First-principles data

## Ge-H hydrolysis of GeH(GeH3)(OH)-H by H2O (Ge cluster model, aqueous), microsolvated by 3 additional waters, in pure water, direct adduct-free channel
LC-ωPBE-D3(BJ)/SMD//B3LYP-D4 results
remark: this method missed its lab check; the change with temperature is unreliable; ωB97M-V's barriers for Ge and SiGe are far above those from measured etch rates
base-10 logarithm of the per-bond Eyring rate (s⁻¹) in neat water at 80 °C: -12.6
base-10 logarithm of the per-bond Eyring rate (s⁻¹) in neat water at 160 °C: -9.5

## InGaZnO4 in a low-density amorphous state at 5.53 g/cm³, Zn atom (bonded to 4 O; 3.45 Å from the defect) at an O vacancy (charge 0; the missing O was bonded to 1 Ga and 3 Zn; nearest metals Zn at 1.7 Å, Ga at 1.8 Å, Zn at 2.2 Å, Zn at 3.3 Å and Zn at 3.5 Å)
HSE06 on r2SCAN geometries results
remark: such values missed their lab check; a learned potential made the glass; the sign means little, as η is near 1
⁶⁷Zn quadrupole coupling constant (C_Q): -27.1 MHz

## Rh(CH2CHCH2)(CO)* dissociation into Rh(CO)* and CH2CHCH2* on Rh(211)
harmonic transition-state theory on RPBE//rev-vdW-DF2 results
remark: no saddle, and the path may rise further
log10(k1/s⁻¹), forward step, T = 200 °C: 12.6
log10(k1/s⁻¹), forward step, T = 300 °C: 12.6
log10(k1/s⁻¹), forward step, T = 400 °C: 12.6
log10 of the reverse reaction rate per site in s⁻¹ at unit coverages and 300 °C: 9.9

## C2H2 adsorbed on the Si-precovered (13.0 nm⁻²), Ni/Si-terminated (111) surface of NiSi, cell cross-section 1.16 nm^2
rev-vdW-DF2 results
Bader charge on the adsorbate (net): -2.50 e
work-function difference between the surface with and without the adsorbate: -0.21 eV
wavenumber of the stiffest harmonic adsorbate mode: 2965 1/cm

## pair of neutral Ne and Re atoms in vacuum, putative electronic ground state
scalar-relativistic r2SCAN results
E_HOMO at R = 0.6 Å: -4.38 eV
E_HOMO at R = 0.7 Å: -3.97 eV
E_HOMO at R = 0.8 Å: -3.50 eV
E_HOMO at R = 0.9 Å: -3.13 eV
E_HOMO at R = 1 Å: -2.81 eV
E_HOMO at R = 1.1 Å: -2.98 eV

## the aqueous cleavage of the Si-N bond of Si(NH2)3-NHSi(CH3)3 (a cluster model of SiCN) by H3PO4, 3 further explicit waters, etchant at 1 mol/L, an alternative to the lowest path found, associative path
r2SCAN-D4/SMD//B3LYP-D4 results
remark: this method missed its lab check; ωB97M-V's Si-N barriers are far below those from measured etch rates
largest free energy barrier at 25 °C measured from the reactants or any preceding minimum: 46.9 kJ mol⁻¹

## α-cristobalite SiO2(101) surface with 4.9 F atoms per nm², recoil ejection of F from the surface, outermost F atom with 1 F-Si bond to the surface, 8.315 eV recoil along the outward surface normal, 1.63 nm² cell, 0 K, single trajectory
r2SCAN molecular dynamics results
normal component of the F kinetic energy after 6.14 fs: 6.24 eV
normal component of the F kinetic energy after 13.64 fs: 3.76 eV
normal component of the F kinetic energy after 23.45 fs: 2.06 eV
normal component of the F kinetic energy after 33.95 fs: 1.32 eV
normal component of the F kinetic energy after 49.29 fs: 0.88 eV
normal component of the F kinetic energy after 66.99 fs: 0.65 eV

## reaction tmm* → CH2C(CH)CH2* + H* on Al-terminated RuAl(100), tmm: trimethylenemethane
rev-vdW-DF2 results
r(C···H) of the scissile bond in the transition structure: 1.42 angstrom
magnitude of the TS imaginary frequency with the slab atoms held fixed: 729 1/cm
Bader charge on the adsorbate in the transition state (net): -1.98 e
ZPE difference between transition state and initial state: -0.18 eV

## gas-phase reaction CHF3 → CF2 + HF
ωB97M(2)//PBE0-D3(BJ) results
remark: the same calculation in ωB97M-V missed its lab check on main-group barriers
enthalpy of activation at 298 K for a single step: 300.4 kJ mol⁻¹

## β-Si3N4, Sb replacing N (Sb(N)), charge -1, spin 1/2, on the N site with 3 Si at a mean 1.74 Å, about Cs symmetry, nucleus: N with 3 Si at 1.71 to 1.73 Å, 4.51 Å from the atom with the most spin, mean of 2 alike
PBEsol on HSE06 geometries results
remark: this charge is never the stable one
isotropic hyperfine parameter A_iso of ¹⁴N: 5.71 MHz
b(¹⁴N) in A∥ = a + 2b: 0.31 MHz
¹⁴N nuclear quadrupole coupling constant: -1.94 MHz
net spin within the atom's Voronoi cell: 0.009 electrons

## single Sn-for-Mo substitution 5.0 Å under the terminating Si plane of tetragonal MoSi2(112)
rev-vdW-DF2 results
remark: this method missed its lab check on pure metals
formation energy of substitutional Sn on the Mo site (relative to bulk solid α-Sn and Mo): 4.83 eV

## reaction in water of the H2F3⁻ anion with the silicon nitride model compound Si(NHSiH3)2F-NHSiH3 to break the Si–N bond, 3 additional explicit H₂O, etchant at 1 mol L⁻¹, associative reaction path
ωB97M-V/C-PCM//B3LYP-D4 results
remark: this method missed its lab check
Gibbs free energy of association of the separated reactants into the reactant complex at 25 °C: 30.7 kJ mol⁻¹
activation free energy ΔG‡ from the isolated reactants to TS1 at 25 °C (H transfer with formation of the Si-F bond): 54.9 kJ mol⁻¹
Gibbs free energy at 25 °C of adduct intermediate Int1 referenced to the infinitely separated reactants: 18.4 kJ mol⁻¹
Gibbs free energy change from the isolated reactants to the second transition state (involving 4 H transfers) at 25 °C: 33.0 kJ mol⁻¹
free energy of intermediate 2 (an adduct) with respect to the isolated reactants at 25 °C: 6.0 kJ mol⁻¹
Gibbs energy of the third reaction intermediate (adduct) minus the summed Gibbs energies of the individual reactants at 25 °C: -0.3 kJ mol⁻¹